First-principles data

Within PET-OMAD-S (machine-learned potential), NaLi₃Be₄Sb₄ [I4mm, #107] is found to have a heat of formation of -0.21 eV per atom.

Within MACE-MPA-0+D3(BJ) (machine-learned potential), ordered InSe₀.₅S₀.₅ [Pmn2₁, #31] is found to have a heat of formation of -0.55 eV per atom.

Ru₉Ir [P6̄m2, #187] was studied in DFT (LDA) (remark: doubtful: it includes the strain energy of another functional's geometry), where its heat of formation equals 0.00 eV per atom.

ordered InP₀.₆As₀.₄ [C2, #5] was studied in rSCAN (remark: doubtful: it includes the strain energy of another functional's geometry), where its heat of formation equals -0.37 eV per atom.

Au4Cu2LiZn2 [C2/m] was studied in vdW-DF3-opt1, where its heat of formation equals -0.22 eV per atom.

Sc₂CuS [Cmcm, #63] was studied in MS-B86bl (remark: doubtful: it includes the strain energy of another functional's geometry), where its heat of formation equals -1.07 eV per atom.

Within SG4, Zr₃Pt₃ZnGa₂ [Amm2, #38] (remark: doubtful: it includes the strain energy of another functional's geometry) is found to have a heat of formation of -0.95 eV per atom.

La₃YRu₄Pb₄Si₄ [Cm, #8] was studied in PET-OMat-S (machine-learned potential), where its heat of formation equals -0.62 eV per atom.

ScMn₂Al₅ [I4/mmm, #139] was studied in DFT-PBEsol, where its heat of formation equals -0.35 eV per atom.

Within DFT-r2SCAN, La₃YTe₄O₄ [C2, #5] is found to have a heat of formation of -2.60 eV per atom.

Within DFT-PBEsol, MnPd10 [C2/m] is found to have a heat of formation of -0.07 eV per atom.

Within vdW-DF3-opt2, Ba2TeH2 [I4/mmm] (remark: doubtful: it includes the strain energy of another functional's geometry) is found to have a heat of formation of -1.10 eV per atom.

In₄Bi₂SeS₇ [Cm, #8] was studied in DFT (LDA) (remark: doubtful: it includes the strain energy of another functional's geometry), where its heat of formation equals -0.54 eV per atom.

Within PET-OMAD-S (machine-learned potential), Mg₅Zr₃Ta [Imm2, #44] is found to have a heat of formation of 0.08 eV per atom.

CoB [Pnma, #62] was studied in rev-vdW-DF2 (remark: doubtful: it includes the strain energy of another functional's geometry), where its heat of formation equals -0.42 eV per atom.

Within PET-OMAD-S (machine-learned potential), Ir₂Si [Fm3̄m, #225] is found to have a heat of formation of -0.51 eV per atom.

Nb5Bi [Cmmm] was studied in PET-MAD-S 1.6 (machine-learned potential), where its heat of formation equals 0.05 eV per atom.

Within DFT-r2SCAN, Sr₂IrGe [Amm2, #38] is found to have a heat of formation of -0.55 eV per atom.

Within DFT-r2SCAN, Sr6Pt2Au [P-31m] is found to have a heat of formation of -0.67 eV per atom.

Ta4Hf3VC6 [P1] was studied in DFT-PBEsol, where its heat of formation equals -0.77 eV per atom.

LuScNi₂Ga₄ [Amm2, #38] was studied in DFT-r2SCAN, where its heat of formation equals -0.69 eV per atom.

Co₅Ni₃Ag₂ [P3m1, #156] was studied in optB86b-vdW (remark: doubtful: it includes the strain energy of another functional's geometry), where its heat of formation equals 0.21 eV per atom.

Within DFT-r2SCAN, Fe₁₀Si [C2/m, #12] is found to have a heat of formation of -0.10 eV per atom.

Within WC, Ti₂CrIr [P4/mmm, #123] (remark: doubtful: it includes the strain energy of another functional's geometry) is found to have a heat of formation of -0.55 eV per atom.